Calculated properties

monoclinic Pb7S2I10 (Pm) by PBE -> V/N 43.1 Å³ per atom